First-principles data

Formula; Space group; System; Functional; Remark; Si-29 contact hyperfine constant [MHz]; A_dip(²⁹Si) (A∥ = A_iso + 2A_dip) [MHz]
4H-SiC; P63mc; Sc on Si's site next to interstitial F, 4H polytype, charge +1, spin 1/2, on the quasi-cubic site of Si, about Cs symmetry, nucleus: Si with 4 C at 1.86 to 1.89 Å, 4.47 Å from the atom with the most spin, mean of 2 alike; PBEsol on HSE06 geometries; "rough, as it's sensitive to the k-mesh; the isotropic part lacks core polarization"; -0.99; -2.51
Si (silicon); -; Ni_i-Zn_Si, charge 0, spin 1, about C3v symmetry, nucleus: Si with 4 Si at 2.36 Å, 5.99 Å from the atom with the most spin, mean of 6 alike; r²SCAN on HSE06 geometries; "the ground state is unsure; the isotropic part lacks core polarization"; -8.06; -1.62